Formula & Space group & System & Theory & Remark & Result \\
\hline
AlRe$_{3}$ & Fm$\bar{3}$m & - & WC & doubtful & density of states at the Fermi level 0.952 states/eV per atom; mean Fermi velocity 3.315 10⁵ m/s \\
Cu$_{2}$NiPt & C2/m & P = 1.5 GPa & DFT (PBE) & - & density of states at the Fermi level 0.584 states/eV per atom; mean Fermi velocity 4.628 10⁵ m/s \\
O$_{4}$TiW & Cmmm & -1% isotropic strain within the (010) plane & DFT (PBEsol) & - & density of states at the Fermi level 0.606 states/eV per atom \\
FeNbSe$_{4}$ & Cm & -1% isotropic strain within the (100) plane & DFT (LDA) & - & density of states at the Fermi level 0.376 states/eV per atom \\